[r²SCAN+rVV10] initially clean Cu(110) after adsorption of 5.6 I atoms per nm², 0.72 nm² supercell (remark: from a provisional projection): average back-bond ICOHP to Cu before surface modification (bonds that stay intact, surface Cu that receives 2 added I) = -0.93 eV, post-modification mean ICOHP of surviving Cu-Cu back bonds at surface Cu bonded to 2 added I = -0.85 eV